Calculated properties

With rev-vdW-DF2, we obtain for Ni₂Si (111) [Pnma] (outer planes as cut: Ni/Ni/Ni/Ni at depths of 0.0/0.1/0.3/0.4 Å, axes: 5.0 × 3.7 × 7.0 Å) (remark: not checked against measurements) a surface formation energy (at mid-range chemical potentials) of 2.4 J/m^2, a surface formation energy (Si-poor limit) of 2.3 J/m^2 and a surface formation energy (Si-rich limit) of 2.5 J/m^2.

With r²SCAN, we obtain for an Sn atom inserted into amorphous Ta₂N (optimized from starting points in the largest free-volume pockets, avg. over sites) (remark: a learned potential made the glass) a Bader effective charge of Sn at the easiest hop's saddle, positive for electron loss of -0.58 e, a V_Bader(Sn) at the lowest-barrier saddle point of 21.4 Å³, an atomic magnetic moment of Sn at the saddle of the minimum-barrier hop of 0.0 Bohr magnetons and a first-neighbor distance of Sn at the saddle of the hop with the lowest activation energy of 2.51 Å.